| Crystal | Symmetry | Method | Remark | Energy of mixing ΔE_mix (reference states: CaCu5 and CaZn5, both in space group P6/mmm) [meV/atom] |
|---|---|---|---|---|
| CaZn3Cu2 | Cmmm | LDA | doubtful: it includes the strain energy of another functional's geometry | -31.97 |